At the DFT-HSE06 level, a (001)-oriented NaRuBi2O6 surface (space group P2_1/c, No. 14) (d_slab = 8.0 Å) (remark: not the ground state) shows a largest spin moment on one atom of 1.582 μB.